DFT results

We ran PBEsol+SOC on TaWVP<sub>3</sub> [Cm] and found that its N(E) within ~0.2 eV of E<sub>F</sub> is 0.423 states/eV per atom. We ran revPBE on a two-dimensional crystal of BiSbSTe<sub>2</sub> (+0.5% biaxial strain in its plane) and found that its total energy per atom referenced to zero strain is 0.425 meV per atom and its mean in-plane stress (σ<sub>xx</sub> + σ<sub>yy</sub>)/2 (negative in compression) is 0.404 N/m. We ran WC on ZnTiRh<sub>2</sub> [Fm-3m] (remark: doubtful) and found that its N(E) within ~0.2 eV of E<sub>F</sub> is 0.151 states/eV per atom. We ran PET-MAD-S 1.6 (machine-learned potential) on TaNbN<sub>2</sub> [Imm2] (remark: without LO-TO splitting) and found that its highest optical phonon frequency at Γ is 622 cm-1.